Calculated properties

Crystal, Symmetry, System, Method, Energy of formation [eV]
Ba2NiH4, "Pnma, No. 62", "neutral V_Ba, barium chemical potential at its upper limit", r²SCAN+rVV10, 2.8